An O atom (of a hydroxyl; neighbours In at 2.13 Å (which has 4 O), In at 2.39 Å (6 O), In at 2.57 Å (6 O); H at 0.968 Å; 0.97 Å from the defect) at interstitial H (charge +1; as a hydroxyl; nearest metals In at 2.6 Å, In at 2.8 Å, In at 2.8 Å, In at 3.0 Å and Ga at 3.1 Å) in amorphous phase of In-Ga-Zn-O with 2:1:1 cation stoichiometry was studied in LAK with a full core hole on r²SCAN geometries (remark: such values missed their lab check; a learned potential made the glass), where its ΔE_onset (O K-edge XAS, relative to the same atom without the defect) equals 1.94 eV and its change in oxygen K-edge X-ray absorption centroid energy from that of the same atom without the defect equals 0.69 eV.
One Kr atom in amorphous GeS2 (at one cell's lowest site, centred 3.19 Å from the nearest atom of the undisturbed glass, closest contact Kr to Ge 3.41 Å) was studied in PBE0-D3(BJ) on r²SCAN+rVV10 geometries (remark: not checked against measurements; a learned potential made the glass), where its E_sol (vs. free gas, < 0 if bound) equals -0.16 eV.
A C atom (bonded to 3 H and C; one of 4 alike) of intact adsorbed Hf(NEtMe)4 on amorphous InGaZnO4 surface at a coverage of 6.9 OH per nm² (adsorbed at an areal density of 0.43/nm²) was studied in PBEsol ΔSCF on r²SCAN+rVV10 geometries (remark: not checked against measurements; one small patch, and a learned potential made the glass; the surface is metastable, as it has a lower form; at best metastable, as a reacted form is lower), where its ΔBE(C 1s) vs. C bonded to 3 H and 1 C in Hf(NEtMe)4(g) equals -0.32 eV.
The complex formed by a Li atom occupying a Ga lattice site and a Zr atom occupying a Ga lattice site (Li(Ga)–Zr(Ga)) in monoclinic gallium oxide (charge 0, spin 1/2, on the Ga site with 4 O at a mean 1.84 Å and the Ga site with 6 O at a mean 2.00 Å, about C1 symmetry, nucleus: O with 3 Ga at 1.85 to 2.00 Å, 2.49 Å from the atom with the most spin) was studied in HSE, where its ¹⁷O principal hyperfine coupling constant (smallest in magnitude) equals -10.9 MHz, its ¹⁷O HFC principal value Aii (second largest in magnitude) equals -11.0 MHz, its ¹⁷O A-tensor eigenvalue of largest magnitude equals -81.7 MHz and its core correction A1c to the ¹⁷O Fermi-contact hyperfine coupling equals 19.9 MHz.
Within PBE0-D3(BJ)//ωB97X-D3(BJ), the encounter complex of the gas-phase protolysis WOF4 + HN(CH3)2 → WO(N(CH3)2)F3 + HF (total electron spin 0) (remark: not checked against measurements) is found to have a H(298 K) − ΣH(free reactants, 298 K) of -115.3 kJ mol⁻¹.
Within DD-r²SCAN, the complex formed by a Ta atom occupying a Hf lattice site and the H interstitial (Ta(Hf)–H(i)) in m-hafnium oxide (spin magnetic moments of 0 and 1 μB in charge states +2 and +1, respectively, metastable in charge state +1) (remark: one charge is never the lowest (negative U); the pair isn't bound at some charges) is found to have a total mass-weighted distortion ΔQ (+2/+1) of 1.34 amu^½ Å and a maximum atomic displacement between charge states +2 and +1 of 0.12 Å.
Within RPBE on r²SCAN geometries, a Fe atom occupying a Rh lattice site (Fe(Rh)) in rhodium aluminide (RhAl) (Pm-3m) (remark: not checked against measurements) is found to have a defect formation energy of dissolved Fe, chemical potentials fixed by bulk Fe and bulk Rh of 1.34 eV.
an added Zr atom in a-W2C (initially placed in the largest voids and relaxed, averaged over sites) was studied in PBEsol on r²SCAN geometries (remark: not checked against measurements; a learned potential made the glass; an estimate, as the glass settled further at some sites), where its insertion energy relative to bulk Zr equals -0.41 eV.
Within rev-vdW-DF2, the reaction Mo(CH2CHCH2)Cp(CO)2* → MoCp(CO)2* + CH2CHCH2* on Mo(321) precovered with 1.8 CH2CHCH2 per nm² (surface cell area 1.67 nm²) (remark: this method missed its lab check on clean surfaces' barriers; the barrier may be far too high, as the path may not begin at the reactant's lowest pose; the layer rearranges into a higher form than its reference, and a lower one may exist; the search may have missed a lower arrangement of the layer; the saddle is mainly another motion than the bond's breaking) is found to have an apparent activation barrier, referenced to the gas-phase reactant of -4.16 eV.
Within r²SCAN ΔSCF on r²SCAN+rVV10 geometries, a surface O atom (bonded to H and La, and to Ta of the adsorbate; donating an H bond to O; 0.3 Å above the adsorbate-free surface's top heavy atom) beside the adsorbed product of the step O-Ta(NMe2)4* + H2O → O-Ta(NMe2)3(OH)* + HNMe2 (earlier: Ta(NMe2)5 binds at O-H and loses NMe2 as HNMe2) on hydroxylated hexagonal La2O3(0001), with 10.0 OH per nm² (coverage 0.83 per nm²) (remark: its lab check passed, but had no case like this; one of several forms of this termination; the surface is metastable, as it has a lower form; the product may have lower forms; a little less sure, as it converged slowly) is found to have an O 1s binding energy (referenced to the vacuum level of the adsorbate-free surface, calibrated to one measured line) of 534.31 eV.
Within DD-RSH-CAM, a Sn atom occupying an Al lattice site (Sn(Al)) in ordered In0.5Al0.5P (P-4m2) (remark: a lower state may be missing; a charge may not be stable; this method missed its lab check) is found to have an E(+1/0) - E_VBM of 2.15 eV, an E_CBM - E(+1/0) of 0.23 eV, an E(0/-1) - E_VBM of 2.27 eV and an E_CBM - E(0/-1) of 0.11 eV.
the gas-phase ion-pair formation e⁻ + Hf(NiPr2)(OMe)3 → Hf(NiPr2)(OMe)2⁺ (rearranged) + OCH3⁻ + e⁻ was studied in PBE0-D3(BJ)//ωB97X-D3(BJ) (remark: not checked against measurements), where its 0 K thermochemical threshold energy equals 8.81 eV.
Within r²SCAN+rVV10, the band of the bend of OH bonded to C and Hf (mixed with the wag of CH2 bonded to C and O; twist of CH2 bonded to C and O; the higher in wavenumber of 2 such; one mode per cell) at the reacting site after the step O-HfCl3* + glycol → O-HfCl2(OCH2CH2OH)* + HCl (earlier: HfCl4 binds at O-H and loses Cl as HCl) on α-cristobalite SiO2(101) surface with 4.9 single silanol groups per nm² (cell area 1.6 nm²) (remark: such values missed their lab check in r2SCAN+rVV10; the product may have lower forms) is found to have a harmonic frequency ω of 1195 cm⁻¹.
an O vacancy in amorphous In-W oxide (In:W = 14:1) (mean over sites) was studied in HISS (remark: a learned potential made the glass; not checked against measurements; single trapped electrons weren't searched, and may be lower in hybrids; some of its traps are shallow in r2SCAN, and may ionise in a larger cell; leaves out sites that trap nothing; at some sites another trap is over 1 eV lower), where its E_CBM - E(+2/0) equals -0.32 eV, its (+2/0) charge transition level below the conduction band minimum, after any downhill hop in each charge state equals -0.45 eV and its trap depth of ε(+2/0) below the CBM, no hop between the two charge states equals 0.08 eV.
the reactant complex of the gas-phase abstraction Rh(C2H4)2(acac) + F → Rh(CH3C(O)CHC(CH2)O)(C2H4)2 + HF (doublet; acac: acetylacetonate) was studied in ωB97M-V//ωB97X-D3(BJ) (remark: not checked against measurements), where its H(298 K) − ΣH(free reactants, 298 K) equals -229.0 kJ mol⁻¹.
Within r²SCAN on r²SCAN+rVV10 geometries, an Al atom (bonded to O and 2 C, and to 2 Cu of the surface) of intact adsorbed AlMe2(OiPr) on adsorbate-free Cu(111) (adsorbed at an areal density of 0.67/nm²) is found to have a Bader atomic charge q(Al) in the electronic ground state of 2.23 e, a Bader atomic charge q(Al) in the core-hole final state, hole charge counted of 1.89 e and a Bader electron gain ΔN of the adsorbate in response to core ionization (overestimates the transferred charge) of 1.01.
A Mo atom (in ClMoO2; bonded to 2 O and Cl, and to O of the surface) of reacted MoO2Cl2 (split into ClHMoO3 (with OH from the slab, with no bond to the surface) and Cl (on Zn)) on hydroxylated ZnO(10-10) surface of wurtzite with 3.0 terminal OH, 3.0 bridging OH and 3.0 H2O molecules per nm² (adsorbed at an areal density of 0.75/nm²) was studied in r²SCAN on r²SCAN+rVV10 geometries (remark: other products may be lower; less sure, as electrons probably drifted into a level that the hole pulls down), where its Bader atomic charge q(Mo) in the core-hole final state, hole charge counted equals 2.24 e and its Bader electron gain ΔN of the adsorbate in response to core ionization (overestimates the transferred charge) equals 0.56.
Ar trapped at a vacancy of O in IrO2 (P42/mnm) was studied in RPBE on rescaled r²SCAN geometries (remark: not checked against measurements), where its common logarithm of the vacancy content per matrix atom that puts half of the Ar in Ar–vacancy complexes at 100 °C equals -53.2, its common logarithm of the vacancy content per matrix atom that puts half of the Ar in Ar–vacancy complexes at 400 °C equals -29.8 and its common logarithm of the vacancy content per matrix atom that puts half of the Ar in Ar–vacancy complexes at 800 °C equals -19.0.
Within r²SCAN with a full core hole, the mean spectrum of 8 random O atoms in amorphous phase of In-Ga-Zn-O with 1:2:1 cation stoichiometry (sample 6, generated by quenching, no defect introduced, smeared by 1 eV, energy axis anchored to the peak position measured for ZnO) (remark: such values missed their lab check; a learned potential made the glass) is found to have an O K-edge absorption onset at a cross section of 0.25 Mb of 531.96 eV, a center of mass of the O K-edge XAS spectrum between 528 and 548 eV of 538.53 eV and an E_peak of the O K-edge absorption (single peak) of 534.5 eV.
Within HSE06 on r²SCAN geometries, a Ga atom (bonded to 4 O; 3.83 Å from the defect) at an O vacancy (charge +2; the missing O was bonded to 1 Ga and 3 Zn; nearest metals Ga at 2.2 Å, Zn at 2.7 Å, Zn at 2.8 Å, Zn at 2.8 Å and Zn at 3.1 Å) in amorphous oxide of Ga and Zn in the atomic ratio 1:1 (remark: such values missed their lab check; a learned potential made the glass; includes a lasting rearrangement of the glass) is found to have a quadrupole interaction constant C_Q of the ⁷¹Ga nucleus of 19.6 MHz.
Within rev-vdW-DF2, SiH2I2 adsorbed on Si-terminated tetragonal MoSi2(112) precovered with 4.0 N(CH3)2 per nm² (1.24 nm² cell) is found to have a net QTAIM charge on the adsorbate of 0.01 e, an adsorption-induced work function change of 0.23 eV and a harmonic ν_max of the adsorbate of 2186 cm⁻¹.
Within harmonic transition-state theory on RPBE//rev-vdW-DF2, cyclo[CCH(O)CH2CH2CHCHCH2CH2]_ads → cyclo[CCH(O)CH2CH2CCHCH2CH2]_ads + H_ads at the rhodium (100) surface is found to have a log10(k1/s⁻¹), forward step, T = 200 °C of 10.1, a log10(k1/s⁻¹), forward step, T = 300 °C of 10.6, a log10(k1/s⁻¹), forward step, T = 400 °C of 11.0 and a log10(k_rev/s⁻¹) at 300 °C, per site at unit coverages of 8.1.
Within r²SCAN+rVV10, rutile TiO2 with 2 W for Ti and 1 Ti vacancy in 16 formula units (lowest arrangement found, stress-free, space group Fmmm, the ideal rutile cell's axes a ≤ b) (remark: this method missed its lab check; functionals disagree on whether it's polar; undoped rutile TiO2 comes out much too soft) is found to have a soft-mode frequency (E ∥ a) of 57 cm⁻¹, a soft-mode wavenumber along b of 57 cm⁻¹, a polar soft-mode frequency ωSM along c of 57 cm⁻¹, a soft-mode dielectric strength normalised to the sum over all polar phonons (E ∥ a) of 0.16, a Δε_soft/ε_ion along b of 0.16 and a soft-mode fraction of the ionic dielectric constant along c of 0.66.
Within r²SCAN+rVV10, one Ar atom in amorphous CaMgSi2O6 (at one cell's lowest site, centred 1.71 Å from the nearest atom of the undisturbed glass, closest contact Ar to O 2.68 Å, at rest) (remark: a learned potential made the glass; bonds of the glass change) is found to have a net charge on the Ar atom by Bader partitioning of -0.02 e, a maximum atomic displacement of the glass of 2.11 Å, a glass deformation energy E_def of 0.48 eV and a deformation energy E_def remaining after guest removal of 0.04 eV.
A Ga atom (with a share of the trapped electrons; neighbours O at 1.89, 1.91 and 1.92 Å; nearest metal Zn at 2.45 Å; 3.36 Å from the defect) at interstitial H (charge -1; as a hydroxyl; nearest metals Zn at 2.5 Å, Zn at 2.6 Å, Ga at 2.7 Å, In at 2.9 Å and Zn at 3.0 Å) in amorphous phase of In-Ga-Zn-O with 1:1:2 cation stoichiometry was studied in HSE06 ΔSCF on r²SCAN geometries (remark: not checked against measurements; a learned potential made the glass; metals trap two of the electrons, and in HSE06 such forms are almost never as stable as charge +1; includes a lasting rearrangement of the glass; without the cell's charged background, about 0.2 eV higher per unit of positive charge), where its Ga 2p XPS binding energy shift vs. the mean over Ga atoms in the defect-free film equals -0.70 eV.
Within ωB97M-V/C-PCM//B3LYP-D4, acid hydrolysis of the Ge–Se bond in the GeSe cluster model GeH2(OH)-SeGeH3 by aqueous H3O⁺ (plus 3 explicit H2O, etchant conc. 1 M, proceeding associatively) (remark: this method missed its lab check; probably too high, as the hydronium must stay beside the bond) is found to have a maximum Gibbs energy rise from the reactants or any minimum to a later transition state at 25 °C of 128.5 kJ mol⁻¹ and a log10 k (Eyring, per bond, k in s⁻¹, 25 °C, 1 M etchant) of -9.7.
A vanadium atom occupying a Zr lattice site in monoclinic zirconia (P2_1/c) (charge +2, spin 1/2, about C1 symmetry, nucleus: V with 6 O at 1.71 to 2.35 Å, part of the defect, 2.86 Å from the atom with the most spin) was studied in r²SCAN on HSE06 geometries (remark: a lower, rearranged state exists), where its N↑ − N↓ in the atom's Voronoi cell equals -0.015 electrons.
Within r²SCAN with semicore states, an O atom (bonded to 2 In and 2 Ga at 1.87 to 2.59 Å) in amorphous phase of In-Ga-Zn-O with 3:2:1 cation stoichiometry (pristine, quenched model 6) (remark: such values missed their lab check; a learned potential made the glass) is found to have an oxygen-17 quadrupolar coupling C_Q of 3.42 MHz.
Within RPBE//r²SCAN+rVV10, the etch step (*O)GeCl4 → the surface without it + GeCl4(g) (GeCl4 leaving; once the site has reacted with 4 HCl) on GeO2(110) (rutile, P4_2/mnm, clean surface) (1.07 nm² surface cell) (remark: not checked against measurements; sensitive to the slab's thickness) is found to have a ΔEr (final state: separated products) of -1.11 eV.
Within GGA-PBEsol, O at the Σ5 (210)[001] symmetric tilt grain boundary in fcc Al (one solute atom per 0.89 nm²) (remark: only its sign in r2SCAN was checked against measurements) is found to have a Rice-Wang change in cleavage work per impurity atom (negative when embrittling), impurity left in place on cleavage of -0.31 eV.
Within r²SCAN, vacancy-mediated Si diffusion in zirconium diboride (ZrB2) (P6/mmm) (replacing zirconium, with a zirconium-site vacancy as its partner) (remark: not checked against measurements; may not be converged with the cell's size) is found to have a vacancy–solute binding energy, positive for attraction of 1.20 eV.
Within HSE06 on r²SCAN geometries, a Ga atom (bonded to 4 O; 3.03 Å from the defect) at an O vacancy holding two H (charge 0; as two H on metals; the missing O was bonded to 4 In; nearest metals In at 2.1 Å, In at 2.2 Å, In at 2.5 Å, In at 2.5 Å and Ga at 3.6 Å) in amorphous In-Ga-Zn oxide (In:Ga:Zn = 3:1:2) (remark: such values missed their lab check; a learned potential made the glass) is found to have a quadrupole interaction constant C_Q of the ⁷¹Ga nucleus of 10.3 MHz.